Compound & Symmetry & System & Functional & Remark & Result \\
\hline
HfZr$_3$CN$_3$ & P3m1, trigonal & P substituting for C, substituted fraction x = 1/4 & optB88-vdW & - & DOS within ~0.4 eV of E$_F$ 0.274 states/eV per atom \\
Mg$_5$Hg$_3$ & P6$_3$/mcm, hexagonal & neutral Hg-on-Mg antisite defect (8-fold site), calculated in a cell of 32 atoms & r2SCAN meta-GGA & - & DOS within ~0.4 eV of E$_F$ 0.276 states/eV per atom \\
manganese telluride & P-3m1, trigonal & Fe substituting for Mn, (0001)-oriented, in-plane biaxial strain of -3%, 1 of 18 sites doped & DFT (PBEsol) & - & DOS within ~0.4 eV of E$_F$ 0.298 states/eV per atom; spin polarisation of the electronic states near the Fermi level 28.66 %; total magnetic moment per cell 1.074 μB; largest on-site spin moment 4.010 μB \\
1T-platinum diselenide & - & +1.5% biaxial strain in the (0001) plane & GFN1-xTB (tight binding) & doubtful: it relaxed to a cell whose proportions differ from the given one's by over 8% & DOS within ~0.4 eV of E$_F$ 0.420 states/eV per atom \\
LaPt$_5$ & P6/mmm, hexagonal & Ba substituting for La, x_Ba = 16.7% & LAK & - & DOS within ~0.4 eV of E$_F$ 0.601 states/eV per atom \\
fcc palladium & - & substitutional Ni dopant, substituted fraction x = 1/27 & DFT (PBEsol) & doubtful & DOS within ~0.4 eV of E$_F$ 1.615 states/eV per atom \\
CoNi$_3$Si$_8$ & Pm-3m, cubic & neutral Ni-site vacancy, calculated in a cell of 24 atoms & DFT (PBEsol) & - & DOS within ~0.4 eV of E$_F$ 0.234 states/eV per atom \\
HfCoPt6 & P4/mmm & Ni substituting for Co, 1 in 4 & DFT (PBEsol) & - & DOS within ~0.4 eV of E$_F$ 1.039 states/eV per atom; spin polarisation of the electronic states near the Fermi level -2.90 %; total magnetic moment per cell 1.884 μB; largest on-site spin moment 2.153 μB \\
NbWSe$_4$ & P-6m2, hexagonal & - & DFT-LDA & - & DOS within ~0.4 eV of E$_F$ 0.414 states/eV per atom \\
PbGe$_2$Si$_3$C$_3$Sn$_3$ & Cm, monoclinic & - & DFT-LDA & - & DOS within ~0.4 eV of E$_F$ 0.234 states/eV per atom \\
HfTa$_3$Se$_8$ & Pmmm, orthorhombic & - & r2SCAN meta-GGA & - & DOS within ~0.4 eV of E$_F$ 0.451 states/eV per atom \\
HfPtSe$_3$Te & P3m1, trigonal & P substituting for Se (site 2 of 3), 16.7% P doping, -1% biaxial strain in the (0001) plane & DFT (PBEsol) & - & DOS within ~0.4 eV of E$_F$ 0.303 states/eV per atom \\
cubic LuCu$_5$ & - & neutral Cu-on-Lu antisite defect, calculated in a cell of 24 atoms & DFT (PBE) & - & DOS within ~0.4 eV of E$_F$ 0.437 states/eV per atom \\
Co$_2$Al$_5$ & P6$_3$/mmc, hexagonal & neutral Co-site vacancy (12-fold site), calculated in a cell of 28 atoms & rev-vdW-DF2 & - & DOS within ~0.4 eV of E$_F$ 0.308 states/eV per atom \\
filled skutterudite LaFe$_4$P$_{12}$ & - & - & SCAN & - & DOS within ~0.4 eV of E$_F$ 0.284 states/eV per atom \\
WMoSi4 & Fddd & V substituting for Mo, 1 in 4 & vdW-DF-cx & - & DOS within ~0.4 eV of E$_F$ 0.179 states/eV per atom \\
NbTi$_3$O$_8$ & Cmmm, orthorhombic & - & DFT (PBEsol) & - & DOS within ~0.4 eV of E$_F$ 0.485 states/eV per atom \\
TiRu$_2$Al & P4/mmm, tetragonal & - & optB88-vdW & - & DOS within ~0.4 eV of E$_F$ 0.547 states/eV per atom \\
ZrCo$_6$Ge$_6$ & P6/mmm, hexagonal & - & WC & doubtful: the average over energy may be far from the value at the Fermi level itself, and can even change the other way & DOS within ~0.4 eV of E$_F$ 0.731 states/eV per atom \\
HfZr$_3$Nb$_2$N$_6$ & P-6m2, hexagonal & neutral Zr-site vacancy (site 1 of 2), calculated in a cell of 48 atoms & DFT (PBEsol) & - & DOS within ~0.4 eV of E$_F$ 0.287 states/eV per atom \\
rock-salt SiC & Fm-3m & - & r²SCAN+rVV10 & doubtful & DOS within ~0.4 eV of E$_F$ 0.085 states/eV per atom \\
TiMoS3Se & P3m1 & Cl substituting for S (site 3 of 3), 1 in 12 & GFN1-xTB (tight binding) & doubtful: it relaxed to a cell whose proportions differ from the given one's by over 8% & DOS within ~0.4 eV of E$_F$ 0.544 states/eV per atom \\
Sn$_5$Si$_2$Ge & I-42m, tetragonal & - & DFT (PBEsol) & - & DOS within ~0.4 eV of E$_F$ 0.059 states/eV per atom; SiGe$_3$–Sn$_3$Si mixing energy (P-4m2 endmembers as reference) 8.180 meV/atom \\
Ta5NbC3 & P1 & - & rev-vdW-DF2 & - & DOS within ~0.4 eV of E$_F$ 0.310 states/eV per atom \\